According to r2SCAN meta-GGA, YGeO6As [P21/m] has a formation energy per atom of -2.17 eV/atom.
According to r2SCAN meta-GGA, LiSiB [P63mc] has a formation energy per atom of -0.11 eV/atom.
At the r2SCAN meta-GGA level, Be2B2O5 [P21] shows a formation energy per atom of -2.73 eV/atom.
At the r2SCAN meta-GGA level, SnCu2Li [Pmmn] shows a formation energy per atom of -0.15 eV/atom.
According to r²SCAN+rVV10, Ga2GeTe [Pmc21] has a formation energy per atom of -0.21 eV/atom.
At the r²SCAN+U level, RhGa2Fe2LiO8 [P43212] shows a formation energy per atom of -1.82 eV/atom.
According to r2SCAN meta-GGA, Cd2CaP2 [P-3m1] has a formation energy per atom of -0.72 eV/atom.
At the r²SCAN+U level, TiCuO3 [Cm] shows a formation energy per atom of -2.22 eV/atom.
At the r²SCAN+U level, PdCu3O3 [C2/c] shows a formation energy per atom of -0.66 eV/atom.
According to r2SCAN meta-GGA, Pt7AsS13 [P2/m] has a formation energy per atom of -0.44 eV/atom.
According to r2SCAN meta-GGA, Zr3InN4 [R-3m] has a formation energy per atom of -1.36 eV/atom.
According to r2SCAN meta-GGA, Mg2ErS3 [P-3m1] has a formation energy per atom of -1.79 eV/atom.